Calculated properties

According to r2SCAN, PtBaP (P6₃/mmc) has a spin polarisation of the current, negative for the minority spin of 0.0 %, a lowest plasma frequency of any direction of 1.24 eV, a highest plasma frequency of any direction of 5.62 eV, a resistivity times mean free path of 15.5 10⁻¹⁶ Ω m², a resistivity times mean free path, along the best axis of 10.9 10⁻¹⁶ Ω m² and a resistivity times mean free path, along the worst axis of 108.2 10⁻¹⁶ Ω m².